Computed values

Ru(CO)4* dissociation into Ru(CO)3* and CO* on Ru(0001) with 7.9 preadsorbed NH per nm², 1.02 nm² cell / optB88-vdW//rev-vdW-DF2 (remark: the same calculation in rev-vdW-DF2 missed its lab check on clean surfaces' barriers; the layer rearranges into a higher form than its reference, and a lower one may exist; the top lies below the separated reactants or products) / transition-state energy relative to the gas-phase reactant: -3.25 eV
the reaction Rh(CH2CHCHCH2)(Cp)* → Rh(CH2CHCHCH2)* + (Cp)* on Rh(211) precovered with 7.9 O per nm², 1.78 nm² cell / RPBE//rev-vdW-DF2 (remark: the layer rearranges into a higher form than its reference, and a lower one may exist; the saddle is mainly another motion than the bond's breaking) / transition-state energy relative to the gas-phase reactant: 1.13 eV
MoO2Br2* → MoO2Br* + Br* on Mo(321) precovered with 6.3 Br/nm², 1.11 nm² cell / optB88-vdW//rev-vdW-DF2 (remark: the same calculation in rev-vdW-DF2 missed its lab check on clean surfaces' barriers; the saddle has no imaginary mode on a rigid slab; the layer rearranges into a higher form than its reference, and a lower one may exist) / transition-state energy relative to the gas-phase reactant: -3.03 eV